| Formula | Symmetry | System | Theory | Remark | Result |
|---|---|---|---|---|---|
| TiSc2SiO7(010) surface | Cm | film 8.7 angstroms in thickness | GGA-PBEsol | - | electron affinity χ 2.5 eV |
| TaTiSi4 | P-1 | Ni_Si (next to 4 Si, 3 Ta and 1 Ti), 1 out of 24 | GGA-PBE | - | cell parameter a 3.549 angstrom; b-axis length 7.085 angstrom; lattice parameter c 7.183 angstrom; ⟨d_NN⟩ (dopant site, 8-fold coordination) 2.585 angstrom; per-atom volume change ΔV/V_0 -1.082 % |
| Ge4S2SeTe | Pm | I substituting for Te, 1 in 4 | optB86b-vdW | doubtful: it includes the strain energy of another functional's geometry | substitution energy E_sub 0.0 eV |
| Zn3V(111) surface | Pm-3m | film 8.7 angstroms in thickness | WC | - | E_vac − E_F 4.4 eV |
| CaRb2H4(001) surface | I4/mmm | film 7.3 angstroms in thickness | PET-MAD-S 1.6 (machine-learned potential) | - | E_surf 0.2 J/m2 |
| CsCl-type TiRu(110) surface | - | film 10.9 angstroms in thickness | r²SCAN+rVV10 | - | density of states within about 0.2 eV of the Fermi energy 0.621 states/eV per atom |
| H4PF | P6_3mc | - | r²SCAN+D3(BJ)-ATM | - | calculated band-gap energy 5.9 eV |
| Ti3Co4Al5 | Pm | Mn substituting for Ti (site 3 of 3), 1 in 6 | GGA-PBEsol | - | cell parameter a 5.453 angstrom; b-axis length 3.522 angstrom; lattice parameter c 8.588 angstrom; ⟨d_NN⟩ (dopant site, 12-fold coordination) 2.607 angstrom; per-atom volume change ΔV/V_0 -1.294 % |